Computed values

According to rev-vdW-DF2, IrF6 adsorbed on Ir(211) (remark: some starts fell apart, so it may be short-lived) has a change in zero-point energy upon adsorption of -0.01 eV, a Bader net charge Q_ads of -1.29 e, a work-function difference between the surface with and without the adsorbate, one adsorbate per 1.09 nm² of 1.62 eV and a top harmonic vibrational frequency of the adsorbed species of 642 1/cm.

According to rev-vdW-DF2, AlClF2 adsorbed on Al/Ir-terminated IrAl(110) has a change in zero-point energy upon adsorption of 0.02 eV, a Bader net charge Q_ads of -0.33 e, a work-function difference between the surface with and without the adsorbate, one adsorbate per 1.02 nm² of 0.58 eV and a top harmonic vibrational frequency of the adsorbed species of 583 1/cm.

According to rev-vdW-DF2, HF on a C54 TiSi2(131) surface terminated by both Si and Ti atoms (indexed with a < b < c) has a change in zero-point energy upon adsorption of 0 eV, a Bader net charge Q_ads of -0.19 e, a work-function difference between the surface with and without the adsorbate, one adsorbate per 1.11 nm² of 0.11 eV and a top harmonic vibrational frequency of the adsorbed species of 2088 1/cm.

At the rev-vdW-DF2 level, H2O/TiN(100) with mixed N/Ti termination shows a change in zero-point energy upon adsorption of 0.08 eV, a Bader net charge Q_ads of -0.02 e, a work-function difference between the surface with and without the adsorbate, one adsorbate per 1.07 nm² of -0.15 eV and a top harmonic vibrational frequency of the adsorbed species of 3633 1/cm.